Simulation summary

Se_Pt in rhombohedral PtTe (space group R-3m) (1/14 substitution) was studied in mBEEF (remark: doubtful: it includes the strain energy of another functional's geometry), where its substitution energy equals 1.7 eV.
Y_Ta in trigonal Ba3SrTa2O9 (space group P-3m1) (1/4 substitution) was studied in r2SCAN+rVV10, where its substitution energy equals 4.9 eV.